Pb5S2Te3 (R-3m), Na substituting for Pb (site 1 of 3), 1 in 20
functional: r2SCAN
unit cell dimension a: 4.439 Å
lattice constant c: 54.51 Å
average nearest-neighbor distance at the 6-coordinate dopant site: 3.201 Å
volume change per atom: -1.012 %

Mg₅ZnGa₆ (Immm)
functional: r2SCAN
unit cell dimension a: 4.196 Å
lattice parameter b: 8.116 Å
lattice constant c: 12.66 Å
density: 4.663 g cm⁻³
mean nearest-neighbour distance: 2.887 Å
minimum interatomic distance: 2.846 Å

LiH₃N₃C₃O₃Cl (R3m), substitutional selenium impurity at the chlorine site, 1 out of 4
functional: HSE06
unit cell dimension a: 7.756 Å
lattice constant c: 10.29 Å
average nearest-neighbor distance at the 3-coordinate dopant site: 2.163 Å
volume change per atom: 3.605 %

pyrite-type PbO₂ (Pa3̄), substitutional scandium impurity at the lead site, 1 out of 8
functional: r2SCAN
unit cell dimension a: 5.341 Å
average nearest-neighbor distance at the 6-coordinate dopant site: 2.148 Å
volume change per atom: -1.409 %

cubic ZnO₂, substitutional scandium impurity at the zinc site, 1 out of 16
functional: r2SCAN
unit cell dimension a: 4.891 Å
average nearest-neighbor distance at the 6-coordinate dopant site: 2.117 Å
volume change per atom: 1.119 %

La₈Bi₃Te₄Se (R3̄m)
functional: r2SCAN
unit cell dimension a: 9.217 Å
lattice constant c: 22.55 Å

Sr₂SnO₄ (P4₂/ncm)
functional: HSE06
unit cell dimension a: 5.783 Å
lattice constant c: 12.47 Å

TiTa₅Pt₂ (P4̄m2)
functional: r2SCAN
unit cell dimension a: 5.154 Å
lattice constant c: 5.108 Å

TiNb₂Mo₅ (I4/mmm), substitutional hafnium impurity at the titanium site, 1 out of 4
functional: r2SCAN
unit cell dimension a: 6.387 Å
lattice constant c: 6.381 Å
average nearest-neighbor distance at the 8-coordinate dopant site: 2.798 Å
volume change per atom: 0.837 %

Rb₂VF₂Br₄ (I4/mmm)
functional: HSE06
unit cell dimension a: 7.658 Å
lattice constant c: 9.524 Å
density: 3.446 g cm⁻³
mean nearest-neighbour distance: 2.510 Å
average distance d_avg from Rb to the 12 nearest atoms: 3.700 Å

TaCo₂P₂ (P3̄m1), substitutional arsenic impurity at the phosphorus site, 1 out of 12
functional: r2SCAN
unit cell dimension a: 3.601 Å
lattice constant c: 5.831 Å
average nearest-neighbor distance at the 4-coordinate dopant site: 2.246 Å
volume change per atom: 1.083 %

Mo₅Al₃ (C2/c), substitutional chromium impurity at the molybdenum site (14-fold site), 1 out of 20
functional: PBEsol
unit cell dimension a: 11.01 Å
lattice parameter b: 9.851 Å
lattice constant c: 4.915 Å
average nearest-neighbor distance at the 14-coordinate dopant site: 2.800 Å
volume change per atom: -0.907 %

stannite Cu₂ZnSiTe₄ (I4̄2m), substitutional tin impurity at the silicon site, 1 out of 4
functional: r2SCAN
unit cell dimension a: 6.017 Å
lattice constant c: 11.98 Å
average nearest-neighbor distance at the 4-coordinate dopant site: 2.776 Å
volume change per atom: 1.942 %

Bi₂OS₂ (Cmme)
functional: r2SCAN+D3(BJ)
unit cell dimension a: 5.572 Å
lattice parameter b: 5.587 Å
lattice constant c: 13.91 Å

BeAl₂SiN₄ (I4̄2m), substitutional gallium impurity at the aluminum site, 1 out of 16
functional: r2SCAN
unit cell dimension a: 4.223 Å
lattice constant c: 8.456 Å
average nearest-neighbor distance at the 4-coordinate dopant site: 1.919 Å
volume change per atom: 0.266 %

Pb2SnSeTe2 (P3m1)
functional: r2SCAN
unit cell dimension a: 4.499 Å
lattice constant c: 11.01 Å